First-principles data

Na3NbSe4 (I-43m)
functional: PBEsol
hole mass (harmonic mean over directions): 0.605 m_e
shear modulus (Hill average): 3.23 GPa
Young's modulus (Hill average): 9.25 GPa
elastic constant C11: 41.76 GPa
elastic constant C12: 13.22 GPa

CuPtSb (Cmce), (001) slab, 9.7 Å thick
functional: HISS
computed band gap: 0.0 eV

MgHf12In3 (P4/mmm)
functional: vdW-DF3-opt1
remark: doubtful: it includes the strain energy of another functional's geometry
formation energy: -0.1 eV/atom

Hf3Ti2C2N3 (Imm2), neutral v_Hf (site 3 of 3), 50-atom supercell, referenced to the pure elements
functional: BEEF-vdW
remark: doubtful: it includes the strain energy of another functional's geometry
formation energy: 4.0 eV